Computed values

r²SCAN run on Cu2MnGeSe4 (I-42m), neutral Li interstitial, 32-atom cell finished: mean density of states in a window of roughly ±0.4 eV centred on EF = 0.141 states/eV per atom, spin polarisation near the Fermi level = -58.94 %, net μ_spin per cell = 19.07 μB, max. atomic spin moment ms = 4.356 μB
GGA-PBEsol run on CaLa2Zn (Immm), neutral Ca vacancy, 36-atom cell finished: mean density of states in a window of roughly ±0.4 eV centred on EF = 1.098 states/eV per atom
r²SCAN+rVV10 run on L21 MnCo2Sn finished: mean density of states in a window of roughly ±0.4 eV centred on EF = 0.539 states/eV per atom, spin polarisation near the Fermi level = 2.51 %, max. atomic spin moment ms = 3.439 μB; vs experiment: ordered moment 3.6 μB (L2_1, for Mn)
GGA-PBEsol run on Mo1 Ti1 V2 (F-43m) finished: mean density of states in a window of roughly ±0.4 eV centred on EF = 1.614 states/eV per atom
GGA-PBEsol run on B11 TiAu (P4/nmm), Cd substituting for Ti, 1 in 16 finished: mean density of states in a window of roughly ±0.4 eV centred on EF = 0.691 states/eV per atom
GGA-PBEsol run on Hf1 P2 Sb2 Zr3 (P3m1), neutral Zr-site vacancy (site 1 of 3), simulation box of 32 atoms finished: mean density of states in a window of roughly ±0.4 eV centred on EF = 0.473 states/eV per atom
r²SCAN+D3(BJ)+SOC run on V3Mo (Fm-3m), neutral Mo vacancy, 32-atom cell finished: mean density of states in a window of roughly ±0.4 eV centred on EF = 1.284 states/eV per atom
LDA run on Zr2AgAl2 (P4/mbm), neutral Ag-on-Zr antisite, 40-atom cell finished: mean density of states in a window of roughly ±0.4 eV centred on EF = 0.552 states/eV per atom